r2SCAN+rVV10 predicts that the band of the Ge-H stretch of GeH bonded to three Si (one mode per cell) at the reacting site after the step AsH3(g) → AsH2* + H* (at the two atoms of one dimer (bare Si and bare Ge)) on clean 2×1-reconstructed Si(001) surface (A_cell = 2.4 nm²) (remark: not checked against measurements; the product may have lower forms) has an infrared intensity (per cell, field normal to the surface) of 18 km/mol.

DFT (r2SCAN) predicts that an In atom (bonded to 6 O; 3.99 Å from the defect) at interstitial H (charge -1; as H on metal; nearest metals Zn at 1.6 Å, Zn at 1.7 Å, Zn at 2.7 Å, In at 2.9 Å and Zn at 3.2 Å) in a-In-Zn-O (cation ratio In:Zn = 1:3) (remark: such values missed their lab check, which had only other elements; a learned potential made the glass; usually not the lowest form at this charge; includes a lasting rearrangement of the glass) has a quadrupole coupling C_Q of ¹¹⁵In of -202 MHz and a field-gradient asymmetry η of 0.76.